DFT results

## C₁₄H₁₀P₄ (P1̄)
r2SCAN+D3(BJ) results
density: 1.517 g/cm³
mean distance to the nearest neighbour: 1.222 Å
lattice constant a: 7.011 Å
lattice constant b: 7.253 Å
lattice constant c: 7.310 Å
mean distance from the P site to its 2 nearest neighbours: 1.916 Å

## C14H8CuP6O2 (P-1), at 3 GPa
r2SCAN+D3(BJ) results
density of states within about 0.4 eV of the Fermi level: 0.089 states/eV per atom

## ZrAl₂N (Cmmm)
DFT (PBEsol) results
remark: doubtful
mean Fermi velocity: 4.736 10⁵ m/s

## PuRu₃B₂ (P6/mmm)
MS-PBEl results
density of states within about 0.2 eV of the Fermi level: 1.115 states/eV per atom
spin polarisation near the Fermi level: 56.98 %
largest spin moment on one atom: 4.875 μB

## CoRuAg₁₆ (C2/m)
DFT (PBEsol) results
remark: doubtful
net magnetic moment: 0.06 μB/atom

## LiTiPtGa (P4/nmm)
PBEsol+DMFT results
largest lasting moment of a d shell in the paramagnet: 0.115 μB
largest instantaneous moment of a d shell: 1.605 μB
mass enhancement of the quasiparticles: 1.137

## HfZrPt2AlBi (I-4), -1% uniaxial strain along [001]
DFT (PBEsol) results
volume: 20.8 Å³/atom

## W₂Ti₂S₃Te₅ (P3m1)
HSE06 hybrid DFT results
calculated band gap: 0.00 eV

## RuTaO₄ (P2/c)
HISS results
net magnetic moment: 0.17 μB/atom

## HgMoO₄ (I4₁/a)
rVV10 results
density: 7.402 g/cm³
mean distance to the nearest neighbour: 1.914 Å
lattice constant a: 5.312 Å
lattice constant c: 11.46 Å
mean distance from the Hg site to its 4 nearest neighbours: 2.469 Å

## Ge₂BiSbSe₆ (Cm)
HSE06 hybrid DFT results
calculated band gap: 0.00 eV

## In₂AsPO₆ (R3m)
DFT (PBEsol) results
remark: doubtful
hole mass (harmonic mean over directions): 5.533 m_e

## TaRu₂P₂ (P3̄m1), on the lattice of TaNi2P2
r2SCAN meta-GGA results
mean distance to the nearest neighbour: 2.265 Å
mean distance from the Ru site to its 4 nearest neighbours: 2.236 Å

## Cs₃RhH₆ (Fm3̄m)
r2SCAN meta-GGA results
mean electron effective mass: 0.50 m_e

## Ba₂AuO₂F (R3̄m)
r2SCAN+rVV10 results
remark: doubtful: it relaxed to a cell whose proportions differ from the given one's by over 8%
hole mass (harmonic mean over directions): 3.602 m_e

## CoNi (P3̄m1)
RPA@PBEsol results
remark: doubtful: it includes the strain energy of another functional's geometry
formation energy: 0.00 eV/atom